Computed values

compound  space group  case  theory  remark  result
bare Ru(0001) versus amorphous SiO2 with 4.1 OH per nm²  -  initial uptake of dicarbonyl(cyclopentadienyl)(ethyl)ruthenium after the inhibitor aniline (100 Pa; a full layer wherever it stays), precursor at 10 Pa  transition-state theory on r²SCAN+rVV10 (no better than guessing on published processes)  this method missed its lab check on sticking probabilities; first steps on ideal surfaces, not a film's selectivity; one patch of a glass that a learned potential made; the slab has a lower form; this approach missed its lab check on selectivity; uptake on Ru(0001) may be too high; uptake on SiO2 is rough  log10 of the uptake rate ratio of Ru(0001) to SiO2 at 150 °C 6.3; log10 of the uptake rate ratio of Ru(0001) to SiO2 at 250 °C 6.1; log10 of the uptake rate ratio of Ru(0001) to SiO2 at 350 °C 5.9
SrIn3  P63/mmc  r2SCAN lattice parameters and atomic positions  LAK + Boltzmann transport with a constant mean free path  the same calculation in r2SCAN missed its lab check  295 K Hall concentration (unsigned, from the mean Hall coefficient) 1.47 ×10²² cm⁻³; Hall mobility per nanometre of carrier mean free path (T = 295 K) 3.04 cm²/(V s)
the gas-phase dissociative ionization e⁻ + c-C4HF7 → C4HF6 (SMILES F[C]1C(F)C(F)(F)C1(F)F) + F⁺ + 2 e⁻  -  parent molecule: heptafluorocyclobutane  PBE0-D3(BJ)//ωB97X-D3(BJ)  -  thermodynamic threshold energy at 0 K 22.16 eV
anatase TiO2(101) without adsorbates  -  etch step *OH + *OH → *O + H2O(g) (H2O forming from OH and a neighbouring OH; once the site has reacted with 2 HCl), surface area of 1.16 nm² per cell  r²SCAN+rVV10  not checked against measurements; the initial surface may have a lower form  activation energy Ea 0.80 eV
*AlI3 + *RhCl3 → *AlClI3 + *RhCl2 on the mixed Al/Rh-terminated RhAl(110) surface  -  -  rev-vdW-DF2  this method missed its lab check; close to its periodic image, so may depend on the cell's size; further bonds break past the saddle  activation barrier from reactants adsorbed at infinite separation 0.15 eV
Si  -  substitutional Au atom (Au_Si), charge +1, spin 1, about Cs symmetry, nucleus: Au with 4 Si at 2.44 to 2.47 Å, part of the defect and with the most spin  HSE  transition-metal guests' couplings missed their lab check; the ground state is unsure; the orbital term is left out, and may be large  ¹⁹⁷Au principal hyperfine coupling constant of smallest magnitude -32.0 MHz; ¹⁹⁷Au principal hyperfine coupling constant of intermediate magnitude -33.8 MHz; largest-magnitude principal value of the ¹⁹⁷Au hyperfine tensor -60.0 MHz; core-polarization part of the isotropic ¹⁹⁷Au hyperfine coupling -2.66 MHz
Rh self-diffusion along the coincidence interface of Rh(111) with Al-terminated α-Al2O3(0001)  -  domain-matched at 3:1 surface unit cells, 30° twist, Al2O3 carrying strains of -2.2% and -2.2%  r²SCAN  this method missed its lab check; an idealized interface; the cell's two interfaces act on each other across the thin layer  Em of the Rh vacancy along [-101] 1.61 eV; Em of the Rh vacancy along [1-21] 1.61 eV; Rh SIA migration energy along [-101] 1.45 eV; Rh SIA migration energy along [1-21] 1.45 eV
perovskite phase of SrTiO3  -  (111) film clamped to the lattice of SrRuO3, space group R3c, pseudocubic axes a ≤ b ≤ c, single domain at 0 K and fixed strain  GGA-PBEsol  the same calculation in r2SCAN+rVV10 missed its lab check; functionals disagree over twofold along one direction; functionals disagree on whether it's polar; the cell is polar, so this may be a frozen ferroelectric's response; omits the quantum motion that keeps real SrTiO3 non-polar  smallest principal value of the zero-frequency dielectric tensor 146; middle eigenvalue of the static dielectric tensor 304; maximum principal static relative permittivity 332
α-cristobalite SiO2(101) with 4.9 single silanols per nm²  -  O atom (in a molecule with no bond to the surface; bonded to C; accepting 2 H bonds from O) of intact adsorbed acetylacetone (enol), coverage 0.61 per nm²  HSE06 ΔSCF on r²SCAN+rVV10 geometries  not checked against measurements  shift in oxygen 1s binding energy from that of oxygen bonded to carbon in acetylacetone vapor 0.61 eV
gaseous tetramethylethylenediamine (tmeda)  -  C atom (bonded to 2 H, N and C; one of 2 alike), isolated molecule  r²SCAN+rVV10  -  minimum bond distance r_min(C–H) 1.09 angstrom; maximum bond distance r_max(C–H) 1.11 angstrom; length of the C–N bond 1.46 angstrom; bonded C–C distance 1.52 angstrom
GaN  -  Sc–vacancy defect pair (Sc_Ga–v_N), overall spin moment 0 μB when the defect charge is +3, 1 μB when it is +2, metastable arrangement when it is +3  DD-r²SCAN  the pair isn't bound at some charges  mass-weighted structural difference ΔQ = (Σ mi ΔR_i²)^½ between charge states +3 and +2 3.37 amu^½ Å; maximum displacement of any atom between the q = +3 and q = +2 geometries 0.23 angstrom
O3 adsorbate on hydroxylated monoclinic HfO2(-111) with surface densities of 2.3 nm⁻² terminal OH, 2.3 nm⁻² bridging OH and 2.3 nm⁻² H2O  -  adsorbed as the whole molecule, 0.76 per square nanometre  r²SCAN+rVV10  -  net Bader charge of the adsorbate -0.26 e; adsorption-induced change in vacuum level, ΔE_vac -0.09 eV
ordered InAs0.25P0.75  P-43m  Si interstitial (Si_i), ordered alloy  HSE  the guest may have taken a host atom's site; this charge state isn't settled  shortest Si–P bond length, q = +4 2.28 angstrom
Ti_ad on free-standing ML 2H-WS2 at 4% tensile biaxial strain  -  -  HSE  not checked against measurements  binding energy of the free neutral atom to the sheet (positive if bound) 2.17 eV
a-InGaZnO4 (cooling rate 3 K/ps)  -  O atom (bonded to 2 In and 1 Zn; 3.17 Å from the defect) at interstitial H (charge +1; as a hydroxyl; nearest metals Zn at 2.5 Å, In at 2.6 Å, Ga at 2.9 Å, Zn at 2.9 Å and Zn at 3.1 Å)  HSE06 on r²SCAN geometries  such values missed their lab check; a learned potential made the glass; includes a lasting rearrangement of the glass  ¹⁷O quadrupolar coupling constant C_Q 4.88 MHz
(Al, F) co-doped anatase TiO2 (1 Al_Ti + 1 F_O in 16 f.u.)  -  most stable configuration found, stress-free, Pm symmetry  GGA-PBEsol  not checked against measurements  lowest Γ-point optical phonon frequency (48-atom cell, no LO-TO splitting) 71 1/cm; highest optic-mode wavenumber at the Brillouin-zone centre (cell of 48 atoms, LO–TO splitting omitted) 841 1/cm